First-principles data

crystal & system & theory & remark & C_Q(⁶⁷Zn) [MHz] \\
\hline
InGaZnO$_{4}$ (amorphous, quench rate = 3 K/ps) & Zn atom (bonded to 4 O at 1.93 to 2.11 Å), quenched structure 1, no defects & LAK on r²SCAN geometries & such values missed their lab check; a learned potential made the glass & 31.6 \\